First-principles data

Na2InBS4 (space group I-4) was studied in DFT (r2SCAN), where its r2SCAN gap without the coupling equals 3.08 eV. C3H8NO5P (space group P21/c) was studied in DFT (r2SCAN), where its r2SCAN gap without the coupling equals 5.78 eV. Within DFT (r2SCAN), Fr2CdBr2Cl2 (space group I4/mmm) is found to have a r2SCAN gap without the coupling of 3.39 eV. C4H15N5O5S (space group No. 2) was studied in DFT (r2SCAN), where its r2SCAN gap without the coupling equals 4.68 eV. MgAsS3 (space group No. 12) was studied in DFT (r2SCAN), where its r2SCAN gap without the coupling equals 2.44 eV. Tl2RhF5 (space group No. 15) was studied in DFT (r2SCAN), where its r2SCAN gap without the coupling equals 1.32 eV. C4H7O3N (space group No. 7) was studied in DFT (r2SCAN), where its r2SCAN gap without the coupling equals 5.38 eV. Within DFT (r2SCAN), MgGa4S7 (space group Pmn21) is found to have a r2SCAN gap without the coupling of 2.89 eV. Within DFT (r2SCAN), Rb2LaBiTe4 (space group P2/m) is found to have a r2SCAN gap without the coupling of 1.80 eV. RhIBr2 (space group No. 12) was studied in DFT (r2SCAN), where its r2SCAN gap without the coupling equals 1.17 eV. Ag3PSe4 (space group No. 218) was studied in DFT (r2SCAN), where its r2SCAN gap without the coupling equals 0.41 eV. Within DFT (r2SCAN), CsCd4P3 (space group No. 123) is found to have a r2SCAN gap without the coupling of 0.81 eV. InIrCl6 (space group No. 5) was studied in DFT (r2SCAN), where its r2SCAN gap without the coupling equals 2.51 eV. Sc2Te3 (space group R-3c) was studied in DFT (r2SCAN), where its r2SCAN gap without the coupling equals 0.61 eV. Within DFT (r2SCAN), ZnTe (space group P63mc) is found to have a r2SCAN gap without the coupling of 1.88 eV. In experiments on ZnTe (cubic, F-43m), the band gap is 2.28 eV (300 K, direct). Within DFT (r2SCAN), Na3PtF7 (space group No. 8) is found to have a r2SCAN gap without the coupling of 2.76 eV. BaGeS2 (space group No. 14) was studied in DFT (r2SCAN), where its r2SCAN gap without the coupling equals 2.20 eV. C14H14N4O4Zn (space group No. 9) was studied in DFT (r2SCAN), where its r2SCAN gap without the coupling equals 3.51 eV. Within DFT (r2SCAN), Li5GaS4 (space group No. 11) is found to have a r2SCAN gap without the coupling of 3.37 eV. Zn4Ta2O9 (space group No. 2) was studied in DFT (r2SCAN), where its r2SCAN gap without the coupling equals 3.53 eV. SrCaNF (space group No. 160) was studied in DFT (r2SCAN), where its r2SCAN gap without the coupling equals 2.20 eV. Mg4B2S6O25 (space group No. 147) was studied in DFT (r2SCAN), where its r2SCAN gap without the coupling equals 6.97 eV. Rb3GaF6 (space group No. 2) was studied in DFT (r2SCAN), where its r2SCAN gap without the coupling equals 6.83 eV. Within DFT (r2SCAN), K2LiSrBr5 (space group No. 36) is found to have a r2SCAN gap without the coupling of 5.05 eV. Within DFT (r2SCAN), Mg(NO3)2·6H2O (space group No. 14) is found to have a r2SCAN gap without the coupling of 4.18 eV. FrMgPO4·6H2O (space group No. 216) was studied in DFT (r2SCAN), where its r2SCAN gap without the coupling equals 5.20 eV. Within DFT (r2SCAN), Na2Se3 (space group No. 62) is found to have a r2SCAN gap without the coupling of 0.80 eV. C2H2CdClN3 (space group No. 15) was studied in DFT (r2SCAN), where its r2SCAN gap without the coupling equals 4.33 eV. Within DFT (r2SCAN), BaCo4Sb2O12 (space group No. 87) is found to have a r2SCAN gap without the coupling of 1.48 eV. RbSbB2O6 (space group Cc) was studied in DFT (r2SCAN), where its r2SCAN gap without the coupling equals 3.73 eV. Cs3CaHg2F9 (space group No. 164) was studied in DFT (r2SCAN), where its r2SCAN gap without the coupling equals 2.77 eV. CaTe2F10 (space group No. 15) was studied in DFT (r2SCAN), where its r2SCAN gap without the coupling equals 5.83 eV.